Calculated properties

1. Fr2AgBiCl6 (Fm-3m, #225), neutral Fr vacancy defect, 30-atom supercell, elemental reference states: r2SCAN+D4 (remark: doubtful: it includes the strain energy of another functional's geometry) E_f 5.0 eV
2. In4Al3P7 (R3m, #160), neutral O at an interstitial site, 42-atom host supercell: DFT-r2SCAN calculated width of the largest electronic gap close to E_F 1.321 eV, calculated E_LUMO − E_HOMO 1.321 eV
3. LaIr2SnGe (Cmme, #67), Ir-site Co (5-fold site), on 1 of 12 sublattice sites: r2SCAN+rVV10 ΔE_sub 1.0 eV
4. BaRh2In (P63/mmc, #194): PBEsol+DMFT largest persistent d-electron local moment in the paramagnet 0.115 μB, largest equal-time local magnetic moment of any d shell 1.133 μB, mass enhancement m*/m 1.199
5. K2H2VOF5 (C2/c, #15), vanadium-site Mn, on 1 of 4 sublattice sites: DFT-r2SCAN total spin moment per cell 10 μB, highest spin moment of any atom 3.418 μB
6. BaLaAu2Zn2 (P-3m1): DFT-HSE06 ΔH_f -0.6 eV per atom
7. PbS2 (Pnnm, #58): DFT-HSE06 cell parameter a 5.417 Å, cell length b 7.023 Å, lattice parameter c 4.470 Å, calculated density 5.300 g/cm³, nearest-neighbor distance averaged over all atoms 2.373 Å, separation of the closest pair of atoms 2.070 Å
8. Hf2RhAl3 (R-3m): DFT-PBEsol stiffness matrix element C33 285.6 GPa, stiffness matrix element C44 92.77 GPa, VRH Poisson's ratio 0.249
9. In2Al2PAs3 (P-4m2, #115), P-site Sn, on 1 of 4 sublattice sites: r2SCAN+rVV10 (remark: doubtful: the k-mesh, or the interpolation on it, may be too coarse) total spin moment per cell 0.333 μB, highest spin moment of any atom 0.075 μB
10. NbPt3Al2 (110) surface (P4/mmm, #123), film thickness 8.0 Å: HSEsol+SOC calculated E_gap 0.0 eV
11. Ag2ZnF5 (Cmcm), (110) surface, 8.0 Å film: DFT-r2SCAN E_vac − E_VBM 6.9 eV
12. Sn2NiF6 (P-3, #147), 2D slab, 2 monolayers: r2SCAN+rVV10 energy of cleavage 0.4 J/m2
13. Hf4CuZn3 (110) surface (P4/mmm, #123), film thickness 9.1 Å: DFT-r2SCAN density of electronic states g(E) within roughly 0.2 eV on either side of the Fermi level 0.960 states/eV per atom
14. YBiV2O8 (I-4m2, #119): PET-OMat-S+D3(BJ) (machine-learned potential) G_VRH 42.20 GPa, Young's modulus (Voigt–Reuss–Hill average) 113.9 GPa, mixing energy relative to BiVO4 and YVO4 in the I41/amd structure 4.126 meV per atom, VRH Poisson's ratio 0.350, speed of sound (longitudinal, polycrystalline) 5.926 km/s, polycrystalline transverse sound velocity 2.848 km/s
15. LiNbO3-type MgTiO3 (R3c, #161), Mg-site Cu, on 1 of 8 sublattice sites: DFT-HSE06 (remark: doubtful) calculated width of the largest electronic gap close to E_F 3.403 eV [measured: undoped MgTiO3 (geikielite, R-3): band gap = 3.7 eV]
16. tetragonal SnO, Sn-site Te, on 1 of 16 sublattice sites: DFT-HSE06 (remark: doubtful: it includes the strain energy of another functional's geometry) ΔE_sub 3.4 eV
17. SrAlInGe2O8 (P3, #143): DFT-r2SCAN (remark: doubtful) harmonic mean of the directional hole effective masses 6.509 m_e
18. HfSSe (P21/m, #11), 2D slab, 2 monolayers: MGGAC calculated E_gap 1.4 eV
19. RuCuZn2 (C2/m, #12), neutral Ru vacancy defect, 36-atom host supercell: DFT-HSE06 density of electronic states g(E) within roughly 0.4 eV on either side of the Fermi level 0.340 states/eV per atom
20. KGdPdO3 (C2/m): DFT-HSE06 calculated E_gap 2.5 eV
21. TiVWFe9 (R3m): PET-OMat-S (machine-learned potential) mean atomic volume 11 Å3/atom
22. La3Al4Ge2 (C2/m, #12): DFT-PBEsol ΔH_f -0.6 eV per atom
23. Ni2Cu4Al (R3m): DFT-r2SCAN (remark: doubtful) DOS spin polarization near E_F -32.05 %
24. A15 Nb3Al (Pm-3n), Ga substituting for Al, 25% Ga: r2SCAN-L (remark: doubtful: the cells may differ in a second way, such as a distortion that only some of them made, so their differences needn't come from the stated change) density of electronic states g(E) within roughly 0.4 eV on either side of the Fermi level 1.268 states/eV per atom